DFT results

At the r²SCAN level, an O atom (bonded to 2 In, 1 Ga and 1 Zn; 3.19 Å from the defect) at an O vacancy holding two H (charge 0; as two H on metals; the missing O was bonded to 2 In and 2 Zn; nearest metals In at 2.2 Å, In at 2.2 Å, Zn at 2.6 Å, Zn at 3.1 Å and In at 3.7 Å) in amorphous multicomponent oxide with In, Ga and Zn cations in a mole ratio of 2:1:2 (remark: not checked against measurements; a learned potential made the glass; with the core hole its sign may differ) shows an O 1s binding energy shift in the initial-state approximation, relative to the O mean in the pristine film of 0.03 eV and an initial-state chemical shift of the O 1s XPS binding energy from the same atom's defect-free value of -0.21 eV.

At the r²SCAN level, an O atom (bonded to 4 In; 2.61 Å from the defect) at an O vacancy holding two H (charge 0; as two H on metals; the missing O was bonded to 4 In; nearest metals In at 2.0 Å, In at 2.2 Å, In at 2.3 Å, In at 2.6 Å and In at 3.7 Å) in amorphous In2O3 (a-In2O3) (remark: not checked against measurements; a learned potential made the glass; with the core hole its sign may differ) shows an O 1s binding energy shift in the initial-state approximation, relative to the O mean in the pristine film of 0.38 eV and an initial-state chemical shift of the O 1s XPS binding energy from the same atom's defect-free value of 0.09 eV.

At the r²SCAN level, an O atom (bonded to 1 Ga and 2 Zn; 3.16 Å from the defect) at an O vacancy holding one H (charge +1; as H on metal; the missing O was bonded to 3 Ga; nearest metals Ga at 1.8 Å, Ga at 2.0 Å, Ga at 2.3 Å, Zn at 3.2 Å and Ga at 3.3 Å) in amorphous Ga-Zn oxide (Ga:Zn = 2:1) (remark: not checked against measurements; a learned potential made the glass; without the cell's charged background, about 0.2 eV higher per unit of positive charge; with the core hole its sign may differ) shows an O 1s binding energy shift in the initial-state approximation, relative to the O mean in the pristine film of -0.58 eV and an initial-state chemical shift of the O 1s XPS binding energy from the same atom's defect-free value of 0.03 eV.

At the r²SCAN level, an O atom (bonded to 2 In and 1 Ga; 3.06 Å from the defect) at interstitial H (charge +1; as a hydroxyl; nearest metals In at 2.4 Å, In at 2.6 Å, Ga at 2.9 Å, In at 3.0 Å and Ga at 3.1 Å) in amorphous InGaZnO4 (remark: not checked against measurements; a learned potential made the glass; without the cell's charged background, about 0.2 eV higher per unit of positive charge; with the core hole its sign may differ) shows an O 1s binding energy shift in the initial-state approximation, relative to the O mean in the pristine film of -0.31 eV and an initial-state chemical shift of the O 1s XPS binding energy from the same atom's defect-free value of 0.04 eV.

According to r²SCAN, an O atom (bonded to 2 In and 1 Ga; 2.76 Å from the defect) at an O vacancy holding one H (charge -1; as H on metal; the missing O was bonded to 2 In and 1 Ga; nearest metals In at 1.9 Å, In at 2.1 Å, Ga at 2.9 Å, In at 3.1 Å and Ga at 3.2 Å) in amorphous multicomponent oxide with In, Ga and Zn cations in a mole ratio of 4:2:3 (remark: not checked against measurements; a learned potential made the glass; it may ionize in a larger cell; metals trap two of the electrons, and in HSE06 such forms are almost never as stable as charge +1; includes a lasting rearrangement of the glass; without the cell's charged background, about 0.2 eV higher per unit of positive charge; with the core hole its sign may differ) has an O 1s binding energy shift in the initial-state approximation, relative to the O mean in the pristine film of -0.32 eV and an initial-state chemical shift of the O 1s XPS binding energy from the same atom's defect-free value of 0.19 eV.

According to r²SCAN, an O atom (bonded to 3 In; 2.69 Å from the defect) at an O vacancy (charge 0; the missing O was bonded to 4 In; nearest metals In at 1.8 Å, In at 2.2 Å, In at 2.3 Å, In at 2.5 Å and In at 3.7 Å) in amorphous multicomponent oxide with In, Ga and Zn cations in a mole ratio of 5:1:3 (remark: not checked against measurements; a learned potential made the glass; with the core hole its sign may differ) has an O 1s binding energy shift in the initial-state approximation, relative to the O mean in the pristine film of -0.28 eV and an initial-state chemical shift of the O 1s XPS binding energy from the same atom's defect-free value of 0.30 eV.

According to r²SCAN, an O atom (bonded to 1 Ga and 3 Zn; 2.94 Å from the defect) at an O vacancy holding two H (charge 0; as two H on metals; the missing O was bonded to 1 Ga and 2 Zn; nearest metals Zn at 1.8 Å, Zn at 1.9 Å, Ga at 2.4 Å, Zn at 3.3 Å and Ga at 3.3 Å) in amorphous multicomponent oxide with In, Ga and Zn cations in a mole ratio of 1:1:4 (remark: not checked against measurements; a learned potential made the glass; with the core hole its sign may differ) has an O 1s binding energy shift in the initial-state approximation, relative to the O mean in the pristine film of 0.38 eV and an initial-state chemical shift of the O 1s XPS binding energy from the same atom's defect-free value of 0.11 eV.

According to r²SCAN, an O atom (bonded to 2 In and 2 Zn; 3.87 Å from the defect) at interstitial H (charge +1; as a hydroxyl; nearest metals Zn at 2.4 Å, In at 2.6 Å, Zn at 2.6 Å, Ga at 2.7 Å and In at 2.8 Å) in amorphous multicomponent oxide with In, Ga and Zn cations in a mole ratio of 2:1:1 (remark: not checked against measurements; a learned potential made the glass; includes a lasting rearrangement of the glass; without the cell's charged background, about 0.2 eV higher per unit of positive charge; with the core hole its sign may differ) has an O 1s binding energy shift in the initial-state approximation, relative to the O mean in the pristine film of -0.35 eV and an initial-state chemical shift of the O 1s XPS binding energy from the same atom's defect-free value of -0.12 eV.

According to r²SCAN, an O atom (bonded to 2 In, 1 Ga and 1 Zn; 3.70 Å from the defect) at interstitial H (charge -1; as H on metal; nearest metals Zn at 1.7 Å, In at 1.9 Å, Zn at 2.3 Å, In at 2.7 Å and In at 3.3 Å) in amorphous multicomponent oxide with In, Ga and Zn cations in a mole ratio of 3:1:1 (remark: not checked against measurements; a learned potential made the glass; usually not the lowest form at this charge; includes a lasting rearrangement of the glass; without the cell's charged background, about 0.2 eV higher per unit of positive charge; with the core hole its sign may differ) has an O 1s binding energy shift in the initial-state approximation, relative to the O mean in the pristine film of 0.16 eV and an initial-state chemical shift of the O 1s XPS binding energy from the same atom's defect-free value of -0.04 eV.

At the r²SCAN level, an O atom (bonded to 3 In and 1 Ga; 3.51 Å from the defect) at interstitial H (charge -1; as H on metal; nearest metals In at 1.8 Å, In at 2.0 Å, Ga at 2.8 Å, In at 3.0 Å and Ga at 3.7 Å) in a-InGaO (In:Ga = 3:1) (remark: not checked against measurements; a learned potential made the glass; usually not the lowest form at this charge; without the cell's charged background, about 0.2 eV higher per unit of positive charge; with the core hole its sign may differ) shows an O 1s binding energy shift in the initial-state approximation, relative to the O mean in the pristine film of -0.02 eV and an initial-state chemical shift of the O 1s XPS binding energy from the same atom's defect-free value of -0.06 eV.

At the r²SCAN level, an O atom (bonded to 1 Ga and 2 Zn; 3.85 Å from the defect) at an O vacancy (charge +2; the missing O was bonded to 1 In and 3 Zn; nearest metals Zn at 2.2 Å, In at 2.4 Å, Zn at 2.8 Å, Ga at 3.0 Å and Zn at 3.0 Å) in amorphous multicomponent oxide with In, Ga and Zn cations in a mole ratio of 1:3:6 (remark: not checked against measurements; a learned potential made the glass; without the cell's charged background, about 0.2 eV higher per unit of positive charge; with the core hole its sign may differ) shows an O 1s binding energy shift in the initial-state approximation, relative to the O mean in the pristine film of -0.07 eV and an initial-state chemical shift of the O 1s XPS binding energy from the same atom's defect-free value of 0.24 eV.

According to r²SCAN, an O atom (bonded to 2 In and 1 Ga; 3.97 Å from the defect) at an O vacancy holding two H (charge +2; as one H on metal and a hydroxyl; the missing O was bonded to 2 In and 1 Ga; nearest metals Ga at 1.9 Å, In at 2.3 Å, In at 2.3 Å, Ga at 3.6 Å and In at 3.7 Å) in a-InGaO (In:Ga = 1:1) (remark: not checked against measurements; a learned potential made the glass; without the cell's charged background, about 0.2 eV higher per unit of positive charge; with the core hole its sign may differ) has an O 1s binding energy shift in the initial-state approximation, relative to the O mean in the pristine film of -0.63 eV and an initial-state chemical shift of the O 1s XPS binding energy from the same atom's defect-free value of 0.07 eV.